Computed values

Within PBEsol ΔSCF on r2SCAN+rVV10 geometries, a surface Ta atom (bonded to 10 Ta, and to O and C of the adsorbate; 0.1 Å above the adsorbate-free surface's top heavy atom) beside intact adsorbed acetylacetone (enol) on clean Ta(110) (adsorbed at an areal density of 0.81/nm²) (remark: its lab check passed, but had no case like this) is found to have an E$_{B}$(Ta 4f7/2) (E$_{F}$ = 0, calibrated to one experimental line) of 22.19 eV and a binding energy offset of the tantalum 4f7/2 photoemission peak from the substrate's own peak of 0.63 eV.
A surface Ta atom (bonded to 4 N, and to Cl of the adsorbate; 0.1 Å above the adsorbate-free surface's top heavy atom) beside reacted SiCl2 (split into ClSi (on N and Ta) and Cl (on Ta)) on clean cubic TaN(100) in a distorted geometry (adsorbed at an areal density of 0.65/nm²) was studied in PBEsol ΔSCF on r2SCAN+rVV10 geometries (remark: its lab check passed, but had no case like this; the thin slab distorts; the surface is metastable, as it has a lower form; includes a rearrangement of the slab; the slab is probably too thin, so it may be 0.4 eV off; its calibration, in a metal, may not carry over; other products may be lower), where its E$_{B}$(Ta 4f7/2) (E$_{F}$ = 0, calibrated to one experimental line) equals 23.84 eV.
Within r2SCAN ΔSCF on r2SCAN+rVV10 geometries, a Ta atom (in a molecule with no bond to the surface; bonded to 5 N) of intact adsorbed Ta(NMe2)5 on low-cristobalite SiO$_{2}$ (101) facet terminated by single silanols at 4.9/nm² (adsorbed at an areal density of 0.61/nm²) (remark: its lab check passed, but had no case like this; its calibration, in a metal, may not carry over; at best metastable, as a reacted form is lower; less sure for a transition metal in a compound) is found to have a Ta 4f7/2 binding energy (referenced to the vacuum level of the adsorbate-free surface, calibrated to one measured line) of 29.42 eV.
A Ta atom (in F4Ta; bonded to 4 F, and to Si of the surface) of reacted TaF5 (split into F4Ta (on Si) and F (on Si)) on bare NiSi(010), in the setting Pnma, whose b is the shortest axis (coverage 0.89 per nm²) was studied in r2SCAN ΔSCF on r2SCAN+rVV10 geometries (remark: its lab check passed, but had no case like this; the thin slab distorts; the surface is metastable, as it has a lower form; its calibration, in a metal, may not carry over; other products may be lower; less sure for a transition metal in a compound), where its E$_{B}$(Ta 4f7/2) (E$_{F}$ = 0, calibrated to one experimental line) equals 25.41 eV.